Calculated properties

| Crystal | System | Theory | Remark | Segregation energy from a substitutional site in bulk HfO2 (negative if bound) (most stable site) [eV] |
|---|---|---|---|---|
| Si substituting for Hf at the (101) twin boundary in monoclinic HfO2 | charge state q = 0, one solute per 0.82 nm² of boundary | DD-PBE0 | not checked against measurements | -1.16 |